amorphous SiO2 with 4.1 OH per nm², reaction [C6H5O3P]H* + HfCl4 → [C6H5O3P]HfCl3* + HCl at a full inhibitor layer of phenylphosphonic acid (bound by PhPO3H2 + OH* → PC6H6O3* + H2O; 3.4 per nm²), less one molecule per cell,, 1.45 nm² cell
functional: r2SCAN+rVV10
remark: not checked against measurements; from a constrained structure, not a true saddle; one patch of a glass that a learned potential made; the constraint may raise the top; the products lie above the transition state; the slab has a lower form
ETS − E(separated reactants): -1.56 eV

bare (110) face of tungsten, reaction Mo(cht)(CO)3 → C10H7MoO3* + H* (by C-H scission; Mo(cht)(CO)3 = tricarbonyl(cycloheptatriene)molybdenum) at a full inhibitor layer of butanal (bound by butanal → C4H7O* + ½ H2; 4.0 per nm²), 1.48 nm² surface unit cell
functional: optB88-vdW//r2SCAN+rVV10
remark: not checked against measurements
ETS − E(separated reactants): 2.07 eV
activation energy Ea referenced to the adsorbed state: 2.78 eV
shift of the transition-state energy by the inhibitor, inhibited less uninhibited surface, each at its best site: 6.78 eV

a-HfO2 (6.7 OH/nm²), reaction O-H* + HfCl4 → O-HfCl3* + HCl at a full inhibitor layer of dichlorodimethylsilane (bound by SiMe2Cl2 + H* → SiC2H6Cl* + HCl; 3.3 per nm²), less one molecule per cell,, 1.19 nm² surface unit cell
functional: optB88-vdW//r2SCAN+rVV10
remark: not checked against measurements; one patch of a glass that a learned potential made
ETS − E(separated reactants): -0.12 eV
activation energy Ea referenced to the adsorbed state: 0.98 eV
shift of the transition-state energy by the inhibitor, inhibited less uninhibited surface, each at its best site: 1.37 eV
adsorbed-product state energy with respect to the isolated reactants: -0.44 eV
energy of the separated products relative to the separated reactants: -0.28 eV

bare TiN(100), reaction Ru(EtCp)2 → C14H17Ru* + H* (by C-H scission, on the surface's metal atoms; Ru(EtCp)2 = bis(ethylcyclopentadienyl)ruthenium) at a full inhibitor layer of phenylphosphonic acid (bound by PhPO3H2 → PC6H6O3* + ½ H2; 4.5 per nm²), 1.78 nm² cell
functional: r2SCAN+rVV10
remark: not checked against measurements; from a constrained structure, not a true saddle
ETS − E(separated reactants): 2.94 eV
shift of the transition-state energy by the inhibitor, inhibited less uninhibited surface, each at its best site: 2.62 eV

bare (100) face of copper, reaction Hf(NMe2)4 → C8H23HfN4* + H* (by C-H scission; Hf(NMe2)4 = tetrakis(dimethylamido)hafnium) at a full inhibitor layer of butanethiol (bound by BuSH → C4H9S* + ½ H2; 5.9 per nm²), less one molecule per cell,, 1.01 nm² surface unit cell
functional: r2SCAN+rVV10
remark: not checked against measurements; a higher saddle may lie on the way; the reference layer relaxed to a lower form
ETS − E(separated reactants): 2.41 eV
activation energy Ea referenced to the adsorbed state: 3.09 eV

bare (0001) face of ruthenium, reaction C3H7O* + H2 → iPrOH + H* at a full inhibitor layer of isopropanol (bound by iPrOH → C3H7O* + ½ H2; 3.8 per nm²), 1.57 nm² surface unit cell
functional: r2SCAN+rVV10
remark: this method missed its lab check on layers' densities and losses; a lower path may exist
ETS − E(separated reactants): 0.22 eV